Computed values

## C2H5Li2NO6S (Pna21)
r2SCAN+rVV10 results
hole density of states mass: 13 m_e
effective density of valence states at 300 K: 1.2e+21 per cm³
distance to the next valence band: 0.00 eV

## KBr7 (Cmcm)
r2SCAN+rVV10 results
hole density of states mass: 2.0 m_e
effective density of valence states at 300 K: 6.9e+19 per cm³
distance to the next valence band: 0.00 eV